[RPBE//r²SCAN+rVV10] a-SiO2 with a surface fluorine concentration of 4.1 at./nm², etch step (*O)3SiF + CH3F(g) → (*O)2SiF2 + *OCH3 (CH3F breaking the Si-O back bond), attack on the 1.61 Å bond of the Si with pre-reaction bonds to F (1.56 Å) and O (1.61, 1.62, 1.64 Å), in a cell of 1.45 nm² (remark: r2SCAN+rVV10 missed its lab check on barriers; one patch of a glass that a learned potential made; one site of one small amorphous model; other bonds change too; the surface is metastable, as it has a lower form): energy barrier from the adsorbed reactants to the transition state = 2.74 eV, barrier height relative to the separated reactants = 2.95 eV, ΔE‡_rev = 1.46 eV, E_a,overall (largest value of later-state energy minus earlier-state energy) = 2.95 eV